First-principles data

Q: What does ωB97M-V//r2SCAN+rVV10 give for (cyclopentadienyl)tris(dimethylamido)hafnium adsorbed on a full inhibitor layer of 1-hexyne (bound by BuCCH + OH* → C6H9* + H2O; 5.0 per nm²), less one molecule per cell, on amorphous HfO2 film surface with an areal OH density of 6.7/nm² (1.19 nm² supercell) (remark: not checked against measurements; one patch of a glass that a learned potential made)?
A: The molecular adsorption energy (negative if bound) is -1.07 eV.

Q: What does RPBE//r2SCAN+rVV10 give for MoOCl4 adsorbed on TiN(111) fully covered by F atoms sitting where the next N layer would be (0.93 nm² supercell) (remark: not checked against measurements; includes a rearrangement of the surface)?
A: The molecular adsorption energy (negative if bound) is 0.50 eV.

Task: estimate the rev-vdW-DF2//r2SCAN+rVV10 result for HfCl4 adsorbed on a full inhibitor layer of ethanol (bound by EtOH → C2H5O* + ½ H2; 5.7 per nm²) on clean (0001) surface of ruthenium (1.57 nm² supercell) (remark: not checked against measurements; it binds more strongly between the inhibitors).
Answer: molecular adsorption energy (negative if bound) -0.31 eV

Q: What does r2SCAN+rVV10 give for HfCl4 adsorbed on a full inhibitor layer of butanethiol (bound by BuSH → C4H9S* + ½ H2; 5.3 per nm²), less one molecule per cell, on (2×1) oxygen-covered W(110) surface (½ ML in threefold sites) (1.70 nm² supercell) (remark: not checked against measurements; the adsorbed precursor has a lower state, perhaps behind a barrier; the reference layer relaxed to a lower form)?
A: The molecular adsorption energy (negative if bound) is -0.51 eV.